DFT results

Within HSE06 ΔSCF on r2SCAN+rVV10 geometries, an Al atom (in C3H9AlNO; bonded to O and N, and to 2 N of the surface) of the adsorbed product of the step N-AlMe(OiPr)* + NH3 → N-Al(NH2)(OiPr)* + CH4 (earlier: AlMe2(OiPr) monomer binds at N-H and loses Me as CH4) on AlN(10-10), with one NH2 on each top Al and one H on each top N (coverage 1.08 per nm²) (remark: its lab check passed, but had no case like this; its calibration, in a metal, may not carry over; the product may have lower forms) is found to have an Al 2p3/2 BE (vs. E_vac of the adsorbate-free surface, one-point calibration to experiment) of 77.66 eV.